First-principles data

r2SCAN+rVV10 gives cubic HgCs2Te in Fm-3m, No. 225 a shear modulus of 7 GPa and an elastic modulus (E) of 19 GPa. DFT (r2SCAN) predicts that orthorhombic Zn2Rh2B in Cmcm, No. 63 has a shear modulus of 70 GPa and an elastic modulus (E) of 186 GPa.